Formula  Case  Theory  Remark  Energy of the activated complex relative to the reactant in the gas phase [eV]  Transition-state destabilization relative to the clean surface, both energies referenced to the gas (positive = less stable) [eV]
reaction Mo(CH2CHCH2)Cp(CO)2* → Mo(CH2CHCH2)Cp(CO)* + CO* on Mo(110) precovered with 1.7 CH2CHCH2 per nm²  1.75 nm² surface supercell  rev-vdW-DF2  this method missed its lab check on clean surfaces' barriers  -4.64  0.15